Simulation summary

HSEsol predicts that the (010) surface plane of TiSn2 (Fddd, No. 70) (film thickness 4.8 Å) has an E_vac − E_F of 3.9 eV.

r²SCAN gives the (010) surface plane of LaYNiCu (Amm2, No. 38) (film thickness 3.8 Å) an E_vac − E_F of 2.6 eV.

r²SCAN gives the (001) surface of YCu3P2 (C2/m) (19.0 Å film) an E_vac − E_F of 2.5 eV.

GGA-PBEsol gives the (100) surface plane of Au4Cu4In (I4/m, No. 87) (film thickness 4.0 Å) (remark: doubtful) an E_vac − E_F of 5.0 eV.

HSE06 gives a slab cut parallel to the (0001) plane of V2Ru (roughly 13 Å in thickness, a {111} face of the cubic parent, outermost vanadium substituted with niobium) an E_vac − E_F of 3.4 eV.

GGA-PBEsol gives the (11-20) surface plane of Sc4SnBiN2 (P-6m2, No. 187) (film thickness 5.0 Å) an E_vac − E_F of 3.4 eV.

HISS gives the (100) surface plane of Ti5PtZn2 (I4/mmm, No. 139) (film thickness 5.7 Å) an E_vac − E_F of 4.1 eV.

MS-B86bl predicts that a slab cut parallel to the (010) plane of HfZr3Nb (≈14-Å-thick layer with the outermost Zr substituted by Ta, indices in the ordered crystal's lattice basis) has an E_vac − E_F of 3.9 eV.